Calculated properties

Crystal, Symmetry, System, Functional, Remark, Electron band mass [m₀]
Be₂Mg₅ZnS₈, C2, -, GGA-PBEsol, doubtful: it relaxed to a cell whose proportions differ from the given one's by over 8%, 0.46
Sn₂PtSe₆, R3̄, "freestanding sheet, 1-layer-thick film", r²SCAN+rVV10, doubtful: two programs disagree under rev-vdW-DF2, 0.62